We ran PBEsol on ordered Mg2Sn0.5Si0.5O4 (No. 216) (remark: doubtful) and found that its orientationally averaged effective hole mass (harmonic average) is 3.466 mₑ.

When a nanosheet of bismuth iridium niobium sulfide (BiIr2NbS8) (No. 31) (layer number N = 1) is calculated with r2SCAN+D3(BJ)-ATM (remark: doubtful), the VBM depth below vacuum is 6.05 eV.

We ran PBE on the Hf_Zr defect in zirconium phosphide (ZrP2) (No. 62) (1 of 8 replaced) and found that its substitution energy is 0.18 eV.

When Co2Pd3PtNi2 intermetallic (No. 38) is calculated with PBEsol, the avg. distance from Pd to its 12 NNs is 2.622 Å.

We ran PBEsol on Ga3PAsSb(11-20) (No. 156) (4.1 Å slab) and found that its specific surface energy is 0.49 J m⁻².

We ran SevenNet-l3i5 (machine-learned potential) on CrLiPBr(11-20) (No. 156) (3.5 Å slab) and found that its specific surface energy is 0.47 J m⁻².

When the neutral Te_Se defect in ordered GeS0.25Se0.25Te0.5 (No. 6) (biaxially strained by -1.5% in the (010) plane (ordered-cell indices), supercell of 32 atoms, chemical potentials of the pure elements) is calculated with r2SCAN (remark: doubtful: it includes the strain energy of another functional's geometry), the formation enthalpy is 0.48 eV.

When a neutral B vacancy in AlBN2 (R3m) (28-atom cell) is calculated with PBE, the total magnetic moment per cell is 3 Bohr magnetons and the largest single-site spin moment (m_max) is 0.349 Bohr magnetons.